With HSE06+SOC, we obtain for holes in SrCa5S6 (C2/m) a S at carrier concentration 1e+18 cm⁻³ and T = 900 K of 704 μV K⁻¹, a S at carrier concentration 1e+19 cm⁻³ and T = 900 K of 507 μV K⁻¹, a S at carrier concentration 1e+20 cm⁻³ and T = 900 K of 313 μV K⁻¹ and a S at carrier concentration 1e+21 cm⁻³ and T = 900 K of 144 μV K⁻¹. With r2SCAN+SOC, we obtain for electrons in RbCd(CO3)F (P-6m2) a S at carrier concentration 1e+18 cm⁻³ and T = 900 K of -529 μV K⁻¹, a S at carrier concentration 1e+19 cm⁻³ and T = 900 K of -333 μV K⁻¹ and a S at carrier concentration 1e+20 cm⁻³ and T = 900 K of -152 μV K⁻¹. Calculations on TmAgS2 (I41md) with HSE06 yield an optical dielectric constant of 6.40, a refractive index of 2.53, a birefringence of 0.115, a reflectivity below the band gap of 0.188 and an αe of 13.1 Å³ per formula unit. With r2SCAN+rVV10, we obtain for HIO3 (P212121) (at 300 kelvin) an a-axis lattice thermal conductivity of a single 100 nm grain of 1.4 W/(m K), a grain-interior phonon thermal conductivity parallel to b at 100 nm grain size of 2.4 W/(m K) and a phonon thermal conductivity in the c direction inside one 100 nm grain of 1.9 W/(m K).